First-principles data

When the reaction O-H* + Hf(NMe2)4 → O-Hf(NMe2)3* + HNMe2 (Hf(NMe2)4 = tetrakis(dimethylamido)hafnium) at a full inhibitor layer of trimethoxy(propyl)silane (bound by Si(nPr)(OMe)3 + H* → SiC5H13O2* + CH4O; 2.3 per nm²) on hydroxylated monoclinic ZrO2 (-111) surface with a bridging OH density of 4.5 nm⁻² (at a gas pressure of 10 Pa, in a 1.33 nm² simulation cell) is calculated with transition-state theory on rev-vdW-DF2//r²SCAN+rVV10 (remark: not checked against measurements; from a constrained structure, not a true saddle; with estimated vibrations), the Arrhenius activation energy of the reaction from the adsorbed state at 250 °C is 3.95 eV, the log10 of the rate constant from the adsorbed state in s⁻¹ at 250 °C is -31.0 and the log10 of the reactive sticking coefficient at 250 °C is -46.1.